Task: estimate the HSE result for CuAgZnSiTe$_{4}$ (space group I$\bar{4}$).
Answer: computed smallest direct gap 1.000 eV

Q: What does WC give for Zr$_{2}$Ti$_{3}$VO$_{2}$ (space group Imm2) (-1.2% uniaxial strain along [010])?
A: The computed band gap is 0.00 eV.

Task: estimate the HSE result for TaWSi$_{2}$ (space group Pm) (on the lattice of TaWAl2).
Answer: computed band gap 0.00 eV

Q: What does Tersoff (force field) give for ordered Ge$_{0.6}$Si$_{0.4}$ (space group R$\bar{3}$m) (+1.5% biaxial strain in the (0001) plane)?
A: The lowest optical phonon at the zone centre (negative if imaginary) is 67.60 cm⁻¹.

Q: What does PET-MAD-S 1.6 (machine-learned potential) give for K$_{2}$TeI$_{6}$ (space group Fm$\bar{3}$m)?
A: The lowest optical phonon at the zone centre (negative if imaginary) is -36.35 cm⁻¹.

Task: estimate the PET-OMAD-S+D3(BJ) (machine-learned potential) result for HgZn$_{2}$Te$_{3}$ (space group Imm2).
Answer: bulk modulus 51 GPa

Q: What does MACE-MPA-0 (machine-learned potential) give for MgHgZn$_{3}$Se$_{5}$ (space group R3m)?
A: The lowest optical phonon at the zone centre (negative if imaginary) is 23.52 cm⁻¹.

Q: What does MACE-MPA-0 (machine-learned potential) give for Pt$_{2}$Cu$_{3}$Ni$_{3}$ (space group Fmmm)?
A: The transverse speed of sound in a polycrystal is 2.344 km/s and the elastic Debye temperature is 336.8 K.

Q: What does WC give for NaAg$_{2}$InCl$_{6}$ (space group R3)?
A: The volume is 24.2 Å³/atom.

Q: What does GGA-PBEsol give for Ba1 Ge2 Pd1 Si1 (space group I4mm) (+3% biaxial strain in the (100) plane, other dimensions held) (remark: without LO-TO splitting)?
A: The highest zone-center phonon is 251 cm-1.

Task: estimate the HSE result for Mg$_{2}$La$_{2}$Pd (space group I4/mmm) (-1.5% biaxial strain in the (001) plane) (remark: without LO-TO splitting).
Answer: highest zone-center phonon 225 cm-1

Task: estimate the r²SCAN result for cinnabar-phase CdTe (-0.5% uniaxial strain along [1-100]).
Answer: computed band gap 0.60 eV
In the lab, unstrained CdTe (F-43m) shows a band gap of 1.45 eV (bulk).